Simulation summary

formula & symmetry & functional & isotropic aggregate V$_S$ [km/s] & Θ$_D$ (elastic) [K] \\
\hline
GaPdSc & No. 194 & GGA-PBEsol & 2.651 & 345.4 \\
ZrCu$_2$Cs$_2$Te$_4$ & No. 1 & PET-OMAD-S (machine-learned potential) & 1.200 & 123.6 \\
HgCu$_2$SiSe$_2$Te$_2$ & No. 39 & PET-MAD-S 1.6 (machine-learned potential) & 1.793 & 203.8 \\
Be$_2$GeSiAs$_4$ & No. 1 & PET-OMAD-S (machine-learned potential) & 3.244 & 399.4 \\